Calculated properties

r2SCAN+rVV10 with HSE06 band edges predicts that SrIn2O4 (001) deposited on AlP (110) has a barrier height for holes going from SrIn2O4 to AlP of -1.81 eV and a barrier height for electrons going from AlP to SrIn2O4 of -0.591 eV.